First-principles data

compound; case; theory; remark; quadrupole coupling eQVzz/h of ⁹¹Zr [MHz]; field-gradient asymmetry η
m-O2Zr; hydrogen in an interstitial position neighboring fluorine in an interstitial position, charge -1, spin 1/2, about C1 symmetry, nucleus: Zr with 7 O at 2.11 to 2.30 Å and 1 H at 2.43 Å, with the most spin; HSE06; "not checked against measurements; this charge is never the stable one; the sign means little, as η is near 1"; 15.2; 0.94